Computed values

- orthorhombic InSbS4 (Cmmm, no. 65), using the InSbSe4 cell parameters: PBEsol average distance from each atom to its closest neighbor 2.632 Å, avg. NN distance at the S site (3 neighbors) 2.699 Å
- monoclinic Ga3InP4 (Cm, no. 8), (100) in-plane biaxial strain of +1.2%: GLLB-SC directionally averaged hole effective mass (harmonic mean) 0.231 m0
- trigonal HfTiCrN3 (P3m1, no. 156), (0001) in-plane biaxial strain of -2%: PBE DOS near E_F (about ±0.2 eV) 0.375 states/eV per atom, spin polarisation near the Fermi level 2.19 %, maximum local spin moment 2.244 Bohr magnetons, ΔE vs. the undeformed cell 12.81 meV atom⁻¹, avg. in-plane stress (+ = tension) -10.46 GPa
- cubic SrF2 (Fm-3m), -2.25% biaxial strain in the (001) plane: PET-OMat-S+D3(BJ) (machine-learned potential) ΔE vs. the undeformed cell 7.031 meV atom⁻¹, avg. in-plane stress (+ = tension) -3.124 GPa